First-principles data

With r2SCAN meta-GGA, we obtain for a (001)-oriented surface of tetragonal CaMnFeP2 in I-4m2, #119 (terminated by half a plane of Ca, with P beneath) a surface energy γ of 0.7 J/m^2. Calculations on a (10-11)-oriented surface of rhombohedral Mg2Ni3Ga in R-3m, #166 (terminated by half a plane of Ni, with Mg beneath) with r2SCAN meta-GGA yield a surface energy γ of 1.8 J/m^2.